Calculated properties

With G0W0@ωB97X-D3(BJ)//ωB97X-D3(BJ), we obtain for gaseous GaMe(hfac) (name: (hexafluoroacetylacetonato)(methyl)gallium) (remark: not checked against measurements) a BE of occupied level 31 (levels counted from the highest, degeneracies grouped) of 27.7 eV, a BE of occupied level 32 (levels counted from the highest, degeneracies grouped) of 31.9 eV, a BE of occupied level 33 (levels counted from the highest, degeneracies grouped) of 32.3 eV, a BE of occupied level 34 (levels counted from the highest, degeneracies grouped) of 37.8 eV and a BE of occupied level 35 (levels counted from the highest, degeneracies grouped) of 40.5 eV.